First-principles data

wolframite-type nickel molybdate, Re_Mo defect, on 1 of 4 sublattice sites
functional: r2SCAN meta-GGA
remark: not the ground state
net μ_spin per cell: 7 μ_B
maximum atom-resolved spin moment: 1.629 μ_B

Sc5InAl2 [I4/mcm], Lu substituting for Sc (6-fold site), 1 in 20
functional: rev-vdW-DF2
DOS near E_F (about ±0.4 eV): 1.115 states/eV per atom

HfZrSn2S8 [I-4m2, #119]
functional: LAK
calculated largest E_g near the Fermi energy: 1.730 eV
calculated occupied-unoccupied gap: 1.730 eV

InSb2Te4 [C2/m, #12]
functional: DFT-LDA
DOS near E_F (about ±0.4 eV): 0.386 states/eV per atom

zinc thiogallate (ZnGa2S4) [Cm, #8]
functional: DFT-LDA
DOS near E_F (about ±0.4 eV): 0.095 states/eV per atom

hafnium germanate (HfGeO4) [P4/nbm, #125]
functional: HSE06 hybrid DFT
calculated minimum direct energy gap: 5.942 eV

ordered Ta0.5Nb0.5N [P321, #150]
functional: r2SCAN+SOC
DOS near E_F (about ±0.4 eV): 0.116 states/eV per atom

YLuZn2P2O2 [P2/m]
functional: MACE-MPA-0+D3(BJ) (machine-learned potential)
polycrystalline transverse sound velocity: 2.916 km/s
Debye temperature from elastic wave velocities: 384.6 K

MgTiAu4(110) slab [P4/mmm, #123], 9.6 Å thick
functional: HSE06 hybrid DFT
calculated electronic band gap: 0.0 eV

CaYPd8B2 [P-31m, #162], neutral B_Pd defect (13-fold site), 36-atom supercell
functional: HSE06 hybrid DFT
DOS near E_F (about ±0.4 eV): 0.251 states/eV per atom

RbFeSe2 [C2/c, #15], As_Se defect, on 1 of 16 sublattice sites
functional: DFT-LDA
remark: doubtful: it includes the strain energy of another functional's geometry
ΔE_sub: 1.7 eV

MgZr3N4(100) slab [I4/mmm, #139], 9.0 Å thick
functional: r2SCAN meta-GGA
remark: doubtful
work function φ: 2.1 eV